Al₈P₂As₃Sb₃ (Cm) by HSE06 -> calculated widest gap near the Fermi level 1.451 eV, calculated gap between filled and empty levels 1.451 eV
Ir6Zn5Ge (Cmmm), neutral Zn vacancy (site 2 of 3), 36-atom cell, from the pure elements by r2SCAN+SOC (remark: doubtful: it includes the strain energy of another functional's geometry) -> formation energy 2.85 eV
Cd₄TeS₂Se (Cm) by HSE06 -> energy of mixing from Cd4S3Se and Cd4Te3Se in the Cm structure 22.37 meV/atom
Mg₂ZnO₃ (100) surface (Cmc2₁), 14.7 Å thick film by HSEsol -> ionization potential 6.52 eV
Pd₈Zn₂Se (P4/mmm), P substitutional on Se, 1 of 4 replaced by r2SCAN -> substitution energy -1.03 eV
FeCoNi2 (P-3m1), (11-20) surface, 6.2 Å film by r2SCAN -> work function 4.24 eV
FrGaS₂ (001) surface (C2/c), 10.9 Å thick film by PET-MAD-S 1.6 (machine-learned potential) -> surface energy 0.42 J/m²
ordered Ta₀.₁₂₅Nb₀.₈₇₅ (100) surface (I4/mmm), 6.9 Å thick film by HSE06 -> work function 4.78 eV
RbBrCl₂ (R3̄m), I substitutional on Br, 1 of 12 replaced by HSE06 -> calculated widest gap near the Fermi level 3.413 eV, calculated gap between filled and empty levels 3.413 eV
V4Fe5Ga (P4/mmm), (101) surface, 8.4 Å film by PBEsol (remark: doubtful) -> net magnetic moment 0.33 μB per atom
InBi (P4/nmm), (101) surface, 3.5 Å film by vdW-DF3-opt1 -> work function 4.38 eV
CaF₂ (311) surface (Fm3̄m), 6.5 Å thick film by LDA -> ionization potential 8.49 eV [measured: CaF2 (Fm-3m): ionisation energy = 11.96 eV (printed as work function, Fermi energy plus half the gap)]